With HSE, we obtain for AgAl2Se4 (P-42m) a calculated band gap of 0.00 eV.